DFT results

ordered Ga0.5Al0.5Sb (P-4m2, #115), Ti_i, an ordered alloy by r2SCAN+rVV10 -> Q_Bader(Ti), q = +2 1.15 e, Q_Bader(Ti), q = +1 1.01 e
2H-molybdenum ditelluride (P63/mmc, #194), Ti_i by r2SCAN+rVV10 -> Q_Bader(Ti), q = +2 1.26 e, Q_Bader(Ti), q = 0 1.20 e, Q_Bader(Ti), q = -1 1.27 e, Q_Bader(Ti), q = -2 1.27 e